Simulation summary

SiI₃ adsorbed on the (110) facet of Mo₃Si with Si as the terminating layer | r2SCAN+rVV10//rev-vdW-DF2 (remark: the same calculation in rev-vdW-DF2 missed its lab check) | E_f [HI(g)/SiH₄(g)/H₂(g) reference] -4.32 eV
RuAl(110) slab, initially bare, with Cl surface coverage of 8.0 atoms per square nanometre, removal of one surface atom as RuCl4(g), 1.00 nm² slab cell | r2SCAN+rVV10 (remark: not checked against measurements; an upper bound; r2SCAN+rVV10's magnetism here may be an artefact) | E_removal (easiest site found, any ligands from the surface) 8.49 eV
isolated neutral P–Fe atom pair, lowest-energy state found, μ > 0 for Fe(δ+) polarity | scalar-relativistic r2SCAN | dipole moment with the atoms 0.2 Å apart -4.86 D | dipole moment with the atoms 0.25 Å apart -3.07 D | dipole moment with the atoms 0.3 Å apart -3.05 D | dipole moment with the atoms 0.35 Å apart -3.07 D | dipole moment with the atoms 0.4 Å apart -1.19 D | dipole moment with the atoms 0.45 Å apart 0.85 D
formation of the loosely bound complex CH₂FC⁻ and a free N atom by DEA to CH₂FCN in the gas phase, parent molecule: fluoroacetonitrile | CCSD(T)//ωB97X-D3(BJ) (remark: not checked against measurements) | thermochemical reaction threshold ΔE(0 K) 4.21 eV
amorphous SiO2 with 4.1 OH per nm², reaction O-H* + HfCl4 → O-HfCl3* + HCl at a full inhibitor layer of (dimethylamino)trimethylsilane (bound by SiMe3(NMe2) + H* → SiC3H9* + C2H7N; 2.8 per nm²), less one molecule per cell,, 1.45 nm² cell, gas at 10 Pa | transition-state theory on r2SCAN+rVV10 (remark: not checked against measurements; one patch of a glass that a learned potential made; the slab has a lower form; with estimated vibrations) | base-10 logarithm of the product desorption rate constant in s⁻¹ at 250 °C 11.6 | log10 γ (γ = reaction probability per collision) at 250 °C -2.0
reaction Mo((CH3)3CN)2(N(CH3)2)2* → Mo((CH3)3CN)2(N(CH3)2)* + N(CH3)2* on Mo(110) precovered with 3.4 N(CH3)2 per nm², slab cell with a surface area of 1.75 nm² | harmonic transition-state theory on r2SCAN+rVV10//rev-vdW-DF2 (remark: the same calculation in rev-vdW-DF2 missed its lab check on clean surfaces' barriers; may be too fast, as any rise to the separated fragments isn't counted) | log10 k_fwd (s⁻¹) at 200 °C 3.4 | log10 k_fwd (s⁻¹) at 300 °C 3.9 | log10 k_fwd (s⁻¹) at 400 °C 4.2 | log10 γ (reaction probability per gas-phase collision with the surface, no blocking by the layer, 300 °C) -9.7
Cu (copper) [Fm-3m], manganese at a substitutional copper site at the extrinsic stacking fault on the (111) plane | r2SCAN (remark: not checked against measurements) | segregation energy at the site closest to the fault plane (negative = bound) -0.019 eV
gas-phase dissociative ionization e⁻ + 4-CF3C6H4NH2 → C7H6F2N (SMILES Nc1ccc([C](F)F)cc1) + F⁺ + 2 e⁻, parent molecule: 4-(trifluoromethyl)aniline | ωB97M-V//ωB97X-D3(BJ) | thermochemical reaction threshold ΔE(0 K) 22.58 eV